First-principles data

| crystal | symmetry | method | energy of formation [eV/atom] |
|---|---|---|---|
| hexagonal Na₃GdO₂(O₂) | P6₃/mmc | r2SCAN | -2.0 |
| trigonal thallium platinum selenide TlPt₂Se₃ | P-3m1 | PBE | -0.4 |
| orthorhombic Lu₃S₃I₂Br | Pmmn | PBE | -1.8 |
| hexagonal titanium iron boride TiFeB | P-62m | PBE | -0.7 |